Computed values

crystal & symmetry & functional & result \\
\hline
Ba2 Ge1 Ni1 & R3m, no. 160 & PBEsol+DMFT & maximum long-time d-shell magnetic moment in the paramagnetic phase 0.079 μB; instantaneous d-shell moment (maximum over sites) 0.939 μB; QP mass enhancement 1.129 \\
Al1 Cr6 Ge1 & Pm$\bar{3}$, no. 200 & PBEsol+DMFT & maximum long-time d-shell magnetic moment in the paramagnetic phase 0.198 μB; instantaneous d-shell moment (maximum over sites) 1.972 μB; QP mass enhancement 1.289 \\
O4 Si1 Ti1 & I$\bar{4}$, no. 82 & PBEsol+DMFT & maximum long-time d-shell magnetic moment in the paramagnetic phase 0.007 μB; instantaneous d-shell moment (maximum over sites) 1.202 μB \\
Au3 Te4 V1 & P$\bar{4}$3m, no. 215 & PBEsol+DMFT & maximum long-time d-shell magnetic moment in the paramagnetic phase 0.116 μB; instantaneous d-shell moment (maximum over sites) 1.915 μB \\